Simulation summary

Within LDA, a film, in (10-10) orientation, of Ru5W (~8 Å thick ({11-20} of the parent hexagonal lattice), outermost Ru replaced by Ir) is found to have a work function of 4.76 eV.

Within PBEsol, the (111) surface of Pt3O4 (Pm-3n) (8.1 Å film) is found to have a work function of 5.48 eV.

the NbTi2CN2 (100) surface (No. 107) (slab thickness = 9.1 Å) was studied in r²SCAN, where its work function equals 3.21 eV.

Within r²SCAN, the AlPt6Ba2P (11-20) surface (No. 166) (slab thickness = 9.8 Å) is found to have a work function of 4.25 eV.

the InTa2Se2S2 (100) surface (No. 44) (slab thickness = 8.5 Å) was studied in HSE06, where its work function equals 4.04 eV.

the IrRu2Si3 (101) surface (No. 123) (slab thickness = 5.6 Å) was studied in mBEEF, where its work function equals 4.64 eV.

the AlGa2 (001) surface (No. 123) (slab thickness = 18.4 Å) was studied in PBEsol, where its work function equals 4.29 eV.

Within optB88-vdW, the TiHfSi (010) surface (No. 62) (slab thickness = 9.1 Å) is found to have a work function of 3.99 eV.

the Al2Ga2Ca (100) surface (No. 129) (slab thickness = 8.6 Å) was studied in r²SCAN+rVV10, where its work function equals 4.04 eV.

Within r²SCAN, a film, in (001) orientation, of La5P4As (parent-cubic {110} orientation, thickness of about 11 Å, with replacement of the outermost lanthanum by scandium) is found to have a work function of 4.45 eV.

the ZnAgHf (11-20) surface (No. 187) (slab thickness = 9.0 Å) was studied in HSE06, where its work function equals 4.46 eV.

the WV2 (10-10) surface (No. 164) (slab thickness = 11.0 Å) was studied in PBEsol, where its work function equals 3.95 eV.

Within r²SCAN, the Cu5Ge (100) surface (No. 65) (slab thickness = 7.3 Å) is found to have a work function of 4.62 eV.

Within HSE06, the NiPdCoFe (110) surface (No. 99) (slab thickness = 3.6 Å) (remark: doubtful) is found to have a work function of 4.42 eV.

Within r²SCAN+SOC, the (100) surface of Rh2Pt (I4/mmm) (9.5 Å film) is found to have a work function of 4.83 eV.

Within r²SCAN, the AlAuNiZr (10-10) surface (No. 164) (slab thickness = 11.0 Å) is found to have a work function of 3.81 eV.